unsupported (100) nanosheet comprising 8 cationic layers of t-Hf$_{0.5}$Zr$_{0.5}$O$_{2}$ (P42/nmc), indexed with a = 3.6 Å, b = 3.6 Å, c = 5.2 Å, alternating Hf/Zr layers, coverage of 2 H$_{2}$O per 37 Å² surface cell on each side
functional: PBEsol on r2SCAN+rVV10 geometries
remark: not checked against measurements; sensitive to the arrangement of H
magnitude of the vacuum-level step across the film: 0.00 eV

bare Cu(111), reaction [C6H4N3]* + Ru(tmm)(CO)3 → [C6H4N3]Ru(tmm)(CO)2* + CO (Ru(tmm)(CO)3 = tricarbonyl(trimethylenemethane)ruthenium) at a full inhibitor layer of benzotriazole (bound by benzotriazole → C6H4N3* + ½ H2; 4.7 per nm²), less one molecule per cell,, 1.48 nm² cell, gas at 10 Pa
functional: transition-state theory on rev-vdW-DF2//r2SCAN+rVV10
remark: not checked against measurements; with estimated vibrations
log10 of the site-normalized net reaction rate in s⁻¹ at 150 °C, with competing channels neglected: -23.6
log10 of the site-normalized net reaction rate in s⁻¹ at 250 °C, with competing channels neglected: -19.2
log10 of the site-normalized net reaction rate in s⁻¹ at 350 °C, with competing channels neglected: -16.2

fluorinated β-Ga$_{2}$O$_{3}$ (010) surface with an F coverage of 11.6 nm⁻², reaction Ga* + 3 F* + 2 CH3COOH(g) → Ga vacancy + GaF(CH3COO)2(g) + 2 HF(g) at a top Ga atom (originally bonded to 3 F and 2 O), cell area 1.37 nm²
functional: RPBE//r2SCAN+rVV10
remark: r2SCAN+rVV10 missed its lab check on which materials etch; the surface is metastable, as it has a lower form
overall energy of reaction per atom etched: 1.86 eV

coherently strained Ni on Os(0001)
functional: r2SCAN+rVV10
remark: this method missed its lab check on wetting
formation energy per atom of monolayer 1 relative to the unstrained bulk metal (negative = wetting): -0.08 eV
ΔE per atom for adding monolayer 2 from unstrained bulk metal: 0.22 eV
ΔE per atom for adding monolayer 3 from unstrained bulk metal: 0.23 eV
formation energy of the first monolayer per unit area, from the bulk metal and the bare substrate: -0.20 J/m²
per-atom atomization energy of the first adsorbed monolayer, to free atoms and the bare substrate: 4.93 eV
overlayer-to-subsurface energy difference per atom, E$_{sub}$ − E$_{surf}$, for the first ML capped by one substrate layer: 0.67 eV

amorphous Si$_{2}$N$_{2}$O with surface coverages of 1.7 nm⁻² for NH$_{2}$, 3.4 nm⁻² for OH and 3.4 nm⁻² for NH, PH3 adsorbed, supercell area of 1.18 nm²
functional: optB88-vdW//r2SCAN+rVV10
remark: not checked against measurements; one patch of a glass that a learned potential made; the slab has a lower form
molecular adsorption energy (negative if bound): -0.39 eV

gas-phase dissociative electron attachment e⁻ + InH(OEt) → In(OEt)⁻ + H
functional: CCSD(T)//ωB97X-D3(BJ)
remark: not checked against measurements
thermochemical threshold at 0 K: 0.65 eV

clean W(100), one impact of a neutral 8 eV He atom, incidence along the surface normal, impact parameter 0.70 Å with respect to first-layer W and 1.64 Å with respect to W at 1.5 Å depth, surface temperature 0 K, depth counted downward from the top host atom
functional: r2SCAN molecular dynamics
remark: one trajectory, not a mean
total kinetic energy of the slab atoms after 0.7 fs: 0.00 eV
total kinetic energy of the slab atoms after 4 fs: 0.00 eV
total kinetic energy of the slab atoms after 7.3 fs: 0.00 eV
total kinetic energy of the slab atoms after 10.7 fs: 0.00 eV
total kinetic energy of the slab atoms after 13.8 fs: 0.07 eV
total kinetic energy of the slab atoms after 15.9 fs: 0.25 eV

originally bare AlN(10$\bar{1}$0) in which 1.1 N per nm² were replaced by 3 F apiece, reaction N(surface) + 3/2 F2(g) → 3 F(surface) + 1/2 N2(g), cell area 0.93 nm²
functional: rev-vdW-DF2//r2SCAN+rVV10
remark: not checked against measurements
average ΔE of reaction over the coverage range from zero to the present coverage: -13.82 eV

γ-MoC in P$\bar{6}$m2
functional: rev-vdW-DF2
remark: not checked against measurements
enthalpy of formation at 298 K (harmonic approximation): -0.223 eV atom⁻¹

third transition state in the aqueous cleavage of the Si-N bond of Si(NH2)2F-NHSiH3 (a cluster model of silicon nitride) by water (helped by NH4⁺), 3 further explicit waters, etchant at 1 mol/L, associative path; at this point: 2 H transfers
functional: ωB97M-V/SMD//B3LYP-D4
WBI of the Si–N bond to the leaving group: 0.78
IAO charge on the central Si atom: 1.81 e
partial charge on the leaving nitrogen from intrinsic atomic orbital analysis: -1.18 e

free pair of neutral bromine and strontium atoms, zero of energy at infinitely separated atoms, lowest electronic state obtained
functional: scalar-relativistic CCSD(T)
remark: not checked against measurements
V(r = 1.4 Å): 41.91 eV
V(r = 1.5 Å): 29.43 eV
V(r = 1.6 Å): 19.93 eV
V(r = 1.8 Å): 8.071 eV
V(r = 2 Å): 1.797 eV
V(r = 2.2 Å): -1.406 eV

L12 ScPd$_{3}$, no grain boundaries, completely diffuse surface scattering, orientation average
functional: PBEsol + a Boltzmann size-effect model
remark: not checked against measurements; its bulk resistivity comes from a calculation that missed its lab check
thin-film resistivity at 295 K and 5 nm thickness: 25.7 μΩ-cm
thin-film resistivity at 295 K and 10 nm thickness: 19.1 μΩ-cm
thin-film resistivity at 295 K and 20 nm thickness: 15.3 μΩ-cm
thin-film resistivity at 295 K and 50 nm thickness: 12.9 μΩ-cm